Computed values

According to one-shot HSE06 on r2SCAN+rVV10 orbitals and geometries, a freestanding ($\bar{1}$11)-oriented monoclinic ZrO$_{2}$ (P21/c) thin film with a thickness of 5 cation layers (double-sided H$_{2}$O adsorption, 1 per side per 44 Å² cell) (remark: not checked against measurements; sensitive to the arrangement of H) has a ΔIP vs. bare film (bulk VBM reference, mean of both surfaces) of -0.67 eV.
According to one-shot HSE06 on r2SCAN+rVV10 orbitals and geometries, an unsupported (101) nanosheet comprising 8 cationic layers of orthorhombic Pca21-Hf$_{0.5}$Zr$_{0.5}$O$_{2}$ (polarized along c, alternating planes of hafnium and zirconium, 1 oxygen per 37 Å² of each face exchanged one-to-one for NH) (remark: not checked against measurements; sensitive to the arrangement of H) has a ΔIP vs. bare film (bulk VBM reference, mean of both surfaces) of -0.46 eV.
According to one-shot HSE06 on r2SCAN+rVV10 orbitals and geometries, a free-standing (112) slab of tetragonal (P42/nmc) HfO$_{2}$ with 8 cation layers (reference cell for hkl: 3.6 × 3.6 × 5.2 Å, adsorbate loading per face: 1 HCl per 36 Å²) (remark: not checked against measurements; it may have no barrier to the lower form; sensitive to the arrangement of H; only metastable) has a ΔIP vs. bare film (bulk VBM reference, mean of both surfaces) of 2.60 eV.
According to one-shot HSE06 on r2SCAN+rVV10 orbitals and geometries, a free-standing (11-20) film of 6 cation layers cut from α (corundum, R-3c) Al2O3 (indexed on a 4.8 × 4.8 × 13.0 Å cell, with 2 NH3 taken up on each face per 36 Å² cell) (remark: not checked against measurements; sensitive to the arrangement of H) has a ΔIP vs. bare film (bulk VBM reference, mean of both surfaces) of -3.31 eV.
At the one-shot HSE06 on r2SCAN+rVV10 orbitals and geometries level, a free-standing rutile (P42/mnm) TiO$_{2}$(110) slab with 4 cation layers (double-sided adsorption, 4 H$_{2}$O per side per (2×1) cell of 38 Å²) (remark: not checked against measurements; some molecules are loosely bound and turn easily; sensitive to the arrangement of H) shows a ΔIP vs. bare film (bulk VBM reference, mean of both surfaces) of -1.03 eV.
At the one-shot HSE06 on r2SCAN+rVV10 orbitals and geometries level, an unsupported (11$\bar{2}$0) nanosheet of 10 cation layers taken from the wurtzite polymorph of AlN (P6_3mc) (double-sided HF adsorption, 1 per side per 27 Å² cell) (remark: not checked against measurements; sensitive to the arrangement of H) shows a ΔIP vs. bare film (bulk VBM reference, mean of both surfaces) of 1.09 eV.
At the one-shot HSE06 on r2SCAN+rVV10 orbitals and geometries level, a free-standing (110) film of 8 cation layers cut from cubic (fluorite, Fm-3m) CeO2 (with 2 HF taken up on each face per 42 Å² cell) (remark: not checked against measurements; sensitive to the arrangement of H) shows a ΔIP vs. bare film (bulk VBM reference, mean of both surfaces) of 2.24 eV.
According to one-shot HSE06 on r2SCAN+rVV10 orbitals and geometries, an isolated MgO(100) slab of 8 cation planes built from the B1 (Fm-3m) phase (double-sided adsorption, 2 H$_{2}$O per side per (2×2) cell of 35 Å²) (remark: not checked against measurements; sensitive to the arrangement of H) has a ΔIP vs. bare film (bulk VBM reference, mean of both surfaces) of 0.18 eV.